Q: What does PBEsol+SOC give for Co2 In3 Mn1 S8 (No. 166)?
A: The net magnetic moment μ is 0.65 Bohr magnetons per atom.